crystal  system  functional  remark  result
hydroxyl-covered (0001) face of alpha-Al₂O₃ bearing 15.3 bridged OH groups per square nanometre  F atom (in F5W; bonded to W) of the adsorbed product of the step O-H* + WF6 → O-WF5* + HF, areal coverage of 0.73 per square nanometer  PBEsol ΔSCF on r2SCAN+rVV10 geometries  not checked against measurements; the product may have lower forms; less sure, as electrons probably drifted into a level that the hole pulls down  F 1s core-level shift (CLS) from the line of F bound to W in gas-phase WF₆ -4.43 eV
alpha-quartz SiO₂  Hf substitutional on Si adjacent to a F substitutional on O (HfSi–FO), charge -1, atom: F with 1 Hf at 1.97 Å and 1 O at 2.54 Å, part of the defect  HSE06 ΔSCF on r2SCAN geometries  such values missed their lab check, which had only other elements  F 1s core-level shift with respect to F_O in the +1 charge state -7.49 eV